{"compound": "gaseous Ta(OEt)⁺", "system": "quartet, cation of: ethoxotantalum", "method": "ωB97X-D3(BJ)", "remark": "a ground state's spin is unsure", "Ta partial atomic charge (Hirshfeld) [e]": 0.88, "sum of Hirshfeld atomic charges over the ethoxo ligand [e]": 0.12, "unpaired spin population on tantalum from Hirshfeld analysis": 3.00, "Hirshfeld spin population of the ethoxide ligand": 0.00}
{"compound": "model native oxide of W: a-WO3, 4.1 OH nm⁻²", "system": "reaction Ru(C6H6)(chd) → C12H13Ru* + H* (by C-H scission; Ru(C6H6)(chd) = (benzene)(1,3-cyclohexadiene)ruthenium), 1.46 nm² periodic slab, gas held at 10 Pa", "method": "transition-state theory on optB88-vdW//r2SCAN+rVV10", "remark": "r2SCAN+rVV10 missed its lab check on sticking probabilities; a lower path may exist; one patch of a glass that a learned potential made; the product can fall back, so it assumes a further step that takes 1 s; with estimated vibrations", "log₁₀ of the net reaction rate per surface site (s⁻¹) at 150 °C, side reactions ignored": -15.4, "log₁₀ of the net reaction rate per surface site (s⁻¹) at 250 °C, side reactions ignored": -15.4, "log₁₀ of the net reaction rate per surface site (s⁻¹) at 350 °C, side reactions ignored": -15.4, "log₁₀ of the net reaction rate per surface site (s⁻¹) at 450 °C, side reactions ignored": -15.4}
{"compound": "slab of Si(111) whose top-layer atoms are each capped with one H", "system": "etch step (*Si)3Si(OH) + H2O(g) + H2O(g) → (*Si)2Si(OH)2 + *SiH + H2O(g) (H2O breaking the Si-Si back bond, with a second H2O as the proton's relay), lateral cell size: 1.15 nm²", "method": "HSE06-D3(BJ)//r2SCAN+rVV10", "remark": "its k-points omit Γ, so the gap may be too wide", "computed electronic gap of the starting thin slab model, counting surface states [eV]": 1.84, "energy of the highest occupied state of the initial slab, referenced to vacuum [eV]": -5.22, "position of the slab's lowest empty level prior to reaction, with the vacuum level set to zero [eV]": -3.37, "computed gap between the highest occupied and lowest unoccupied levels of the thin slab at the TS, including surface states [eV]": 1.75, "computed Eg (thin slab with surface states, after the step, any gaseous product desorbed) [eV]": 1.90, "E_HOMO of the reacted slab (E_vac = 0, any gas product removed) [eV]": -5.28}
{"compound": "InGaZnO4 (amorphous, quench rate = 270 K/ps)", "system": "In atom (bonded to 6 O; 3.35 Å from the defect) at an O vacancy (charge +2; the missing O was bonded to 1 In and 2 Ga; nearest metals Ga at 1.6 Å, Ga at 2.1 Å, In at 2.3 Å, In at 3.3 Å and Zn at 3.6 Å)", "method": "r²SCAN", "remark": "not checked against measurements; a learned potential made the glass; includes a lasting rearrangement of the glass; without the cell's charged background, about 0.2 eV higher per unit of positive charge; with the core hole its sign may differ", "ΔEB(In 1s, initial state) with respect to the pristine-film In average [eV]": -0.47, "initial-state ΔBE(In 1s) vs. the same atom without the defect [eV]": -0.19}